- gaseous ZrMe, name: methylzirconium: binary-encounter-Bethe (BEB) theory on G0W0 levels//ωB97X-D3(BJ) (remark: not checked against measurements; a ground state's spin is unsure) total electron ionization (EI) cross-section maximum 11.0 Å², peak position of the electron-impact ionization cross section 52 eV
- gaseous GeMe3(vinyl), name: trimethyl(vinyl)germane: binary-encounter-Bethe (BEB) theory on G0W0 levels//ωB97X-D3(BJ) (remark: this method missed its lab check) total electron ionization (EI) cross-section maximum 18.8 Å²
- gaseous Zn(EtCp), name: (ethylcyclopentadienyl)zinc: binary-encounter-Bethe (BEB) theory on Hartree-Fock orbitals with an ωB97M-V threshold (remark: this method missed its lab check) total electron ionization (EI) cross-section maximum 18.9 Å²
- gaseous MoO(NH2), name: amidooxomolybdenum: binary-encounter-Bethe (BEB) theory on G0W0 levels//ωB97X-D3(BJ) (remark: not checked against measurements) total electron ionization (EI) cross-section maximum 10.1 Å², peak position of the electron-impact ionization cross section 76 eV
- gaseous Co(CO)2(NO)(NMe3), name: dicarbonyl(nitrosyl)(trimethylamine)cobalt: binary-encounter-Bethe (BEB) theory on G0W0 levels//ωB97X-D3(BJ) (remark: not checked against measurements; spin-contaminated) total electron ionization (EI) cross-section maximum 24.8 Å², peak position of the electron-impact ionization cross section 90 eV
- gaseous SrMe2, name: dimethylstrontium: binary-encounter-Bethe (BEB) theory on G0W0 levels//ωB97X-D3(BJ) (remark: this method missed its lab check) total electron ionization (EI) cross-section maximum 13.4 Å²
- gaseous ZnMe(OtBu), name: (tert-butoxo)(methyl)zinc: binary-encounter-Bethe (BEB) theory on G0W0 levels//ωB97X-D3(BJ) (remark: this method missed its lab check) total electron ionization (EI) cross-section maximum 19.4 Å²
- gaseous BCl3(SMe2), name: trichloro(dimethyl sulfide)boron: binary-encounter-Bethe (BEB) theory on G0W0 levels//ωB97X-D3(BJ) (remark: this method missed its lab check) total electron ionization (EI) cross-section maximum 22.3 Å²
- gaseous RuCpEt(CO), name: carbonyl(cyclopentadienyl)(ethyl)ruthenium: binary-encounter-Bethe (BEB) theory on G0W0 levels//ωB97X-D3(BJ) (remark: not checked against measurements) total electron ionization (EI) cross-section maximum 28.5 Å², peak position of the electron-impact ionization cross section 74 eV
- gaseous BMeCl, name: chloro(methyl)boron: binary-encounter-Bethe (BEB) theory on G0W0 levels//ωB97X-D3(BJ) (remark: this method missed its lab check) total electron ionization (EI) cross-section maximum 8.60 Å²
- gaseous Sn(OMe)2, name: dimethoxotin: binary-encounter-Bethe (BEB) theory on Hartree-Fock orbitals with an ωB97M-V threshold (remark: this method missed its lab check) total electron ionization (EI) cross-section maximum 12.4 Å²
- gaseous MnI(CO)2, name: dicarbonyliodomanganese: binary-encounter-Bethe (BEB) theory on G0W0 levels//ωB97X-D3(BJ) (remark: not checked against measurements) total electron ionization (EI) cross-section maximum 15.3 Å², peak position of the electron-impact ionization cross section 75 eV
- gaseous SiMe2(NEtMe), name: (ethylmethylamido)dimethylsilicon: binary-encounter-Bethe (BEB) theory on Hartree-Fock orbitals with an ωB97M-V threshold (remark: this method missed its lab check) total electron ionization (EI) cross-section maximum 19.6 Å²
- gaseous SiMe2(vinyl), name: dimethyl(vinyl)silicon: binary-encounter-Bethe (BEB) theory on Hartree-Fock orbitals with an ωB97M-V threshold (remark: this method missed its lab check) total electron ionization (EI) cross-section maximum 14.3 Å²
- gaseous NHCl2, name: dichloroamine: binary-encounter-Bethe (BEB) theory on G0W0 levels//ωB97X-D3(BJ) (remark: this method missed its lab check) total electron ionization (EI) cross-section maximum 9.01 Å²
- gaseous ZrCl4(NH3), name: amminetetrachlorozirconium: binary-encounter-Bethe (BEB) theory on G0W0 levels//ωB97X-D3(BJ) (remark: not checked against measurements) total electron ionization (EI) cross-section maximum 21.2 Å², peak position of the electron-impact ionization cross section 70 eV
- gaseous WF6(PMe3), name: hexafluoro(trimethylphosphine)tungsten: binary-encounter-Bethe (BEB) theory on G0W0 levels//ωB97X-D3(BJ) (remark: not checked against measurements) total electron ionization (EI) cross-section maximum 23.3 Å², peak position of the electron-impact ionization cross section 94 eV
- gaseous SeO2Br2, name: dibromodioxoselenium: binary-encounter-Bethe (BEB) theory on Hartree-Fock orbitals with an ωB97M-V threshold (remark: this method missed its lab check) total electron ionization (EI) cross-section maximum 12.1 Å²
- gaseous TeO2Cl, name: chlorodioxotellurium: binary-encounter-Bethe (BEB) theory on Hartree-Fock orbitals with an ωB97M-V threshold (remark: this method missed its lab check) total electron ionization (EI) cross-section maximum 9.14 Å²
- gaseous GeH3(NHMe), name: (methylamino)germane: binary-encounter-Bethe (BEB) theory on G0W0 levels//ωB97X-D3(BJ) (remark: this method missed its lab check) total electron ionization (EI) cross-section maximum 10.4 Å²
- gaseous Al(CH2tBu)Cl2, name: dichloro(neopentyl)aluminium: binary-encounter-Bethe (BEB) theory on G0W0 levels//ωB97X-D3(BJ) (remark: this method missed its lab check) total electron ionization (EI) cross-section maximum 23.9 Å²
- gaseous GaMe(NHMe), name: methyl(methylamido)gallium: binary-encounter-Bethe (BEB) theory on G0W0 levels//ωB97X-D3(BJ) (remark: this method missed its lab check) total electron ionization (EI) cross-section maximum 12.6 Å²
- gaseous Cu(NH2), name: amidocopper: binary-encounter-Bethe (BEB) theory on G0W0 levels//ωB97X-D3(BJ) (remark: not checked against measurements) total electron ionization (EI) cross-section maximum 7.17 Å², peak position of the electron-impact ionization cross section 102 eV
- gaseous TeHCl, name: chlorohydridotellurium: binary-encounter-Bethe (BEB) theory on G0W0 levels//ωB97X-D3(BJ) (remark: this method missed its lab check) total electron ionization (EI) cross-section maximum 9.41 Å²
- gaseous GaH(OtBu), name: (tert-butoxo)hydridogallium: binary-encounter-Bethe (BEB) theory on Hartree-Fock orbitals with an ωB97M-V threshold (remark: this method missed its lab check) total electron ionization (EI) cross-section maximum 15.2 Å²
- gaseous CHF=CF, name: 1,2-difluorovinyl radical: binary-encounter-Bethe (BEB) theory on G0W0 levels//ωB97X-D3(BJ) (remark: this method missed its lab check) total electron ionization (EI) cross-section maximum 6.16 Å²
- gaseous SbH(NHMe)2, name: hydridobis(methylamido)antimony: binary-encounter-Bethe (BEB) theory on G0W0 levels//ωB97X-D3(BJ) (remark: this method missed its lab check) total electron ionization (EI) cross-section maximum 16.9 Å²
- gaseous (CF3)2CHOH, name: hexafluoroisopropanol: binary-encounter-Bethe (BEB) theory on G0W0 levels//ωB97X-D3(BJ) (remark: this method missed its lab check) total electron ionization (EI) cross-section maximum 13.4 Å²
- gaseous AlCl3(PMe3), name: trichloro(trimethylphosphine)aluminium: binary-encounter-Bethe (BEB) theory on Hartree-Fock orbitals with an ωB97M-V threshold (remark: this method missed its lab check) total electron ionization (EI) cross-section maximum 23.2 Å²
- gaseous HfCp(NH2)2, name: diamido(cyclopentadienyl)hafnium: binary-encounter-Bethe (BEB) theory on G0W0 levels//ωB97X-D3(BJ) (remark: not checked against measurements) total electron ionization (EI) cross-section maximum 23.9 Å², peak position of the electron-impact ionization cross section 68 eV
- gaseous TeH(NEt2), name: (diethylamido)hydridotellurium: binary-encounter-Bethe (BEB) theory on Hartree-Fock orbitals with an ωB97M-V threshold (remark: this method missed its lab check) total electron ionization (EI) cross-section maximum 18.2 Å²
- gaseous Ni(OH)(dmamp), name: (1-dimethylamino-2-methyl-2-propoxo)(hydroxo)nickel: binary-encounter-Bethe (BEB) theory on Hartree-Fock orbitals with an ωB97M-V threshold (remark: not checked against measurements; its ionization threshold is unsure) total electron ionization (EI) cross-section maximum 22.2 Å², peak position of the electron-impact ionization cross section 89 eV